DFT results

Task: estimate the DFT (LDA) result for ordered In$_{0.25}$Al$_{0.75}$P$_{0.5}$As$_{0.5}$ (010) (Cm, no. 8) (10.0 Å film).
Answer: conduction band minimum below the vacuum level 4.54 eV

Q: What does hybrid DFT (HSE06) give for BeCd$_3$Te$_4$ (100) (I$\bar{4}$2m, no. 121) (9.4 Å film)?
A: The conduction band minimum below the vacuum level is 4.52 eV.

Task: estimate the HISS result for lanthanum(III) selenide (010) (P2$_1$/m, no. 11) (10.6 Å film).
Answer: conduction band minimum below the vacuum level 4.03 eV

Task: estimate the rVV10 result for a sheet of BaBi2F12 (P-1) (1 layer).
Answer: conduction band minimum below the vacuum level 8.01 eV